Calculated properties

Crystal  Space group  Case  Method  Remark  Result
orthorhombic HfTa₂C₃  Immm, No. 71  +0.75% biaxial strain in the (001) plane  SevenNet-l3i5 (machine-learned potential)  -  energy relative to the unstrained cell 2.199 meV/atom; mean in-plane stress, positive in tension 3.996 GPa
titanium(IV) selenide  -  2D slab  PET-MAD-S 1.6 (machine-learned potential)  without LO-TO splitting  highest zone-center phonon frequency 313 cm⁻¹
In4Te2SeS  P3m1  P3m1 order with 25% unlike pairs  PET-MAD-S 1.6+D3(BJ) (machine-learned potential)  -  volume 31.6 Å³ per atom
trigonal HfZrSSe₃  P3m1, No. 156  -  HSE06@PBE  -  calculated smallest direct gap 1.977 eV